First-principles data

compound & space group & method & net spin moment [μB per atom] \\
\hline
Hf4 N3 & R3m & r2SCAN & 0.1 \\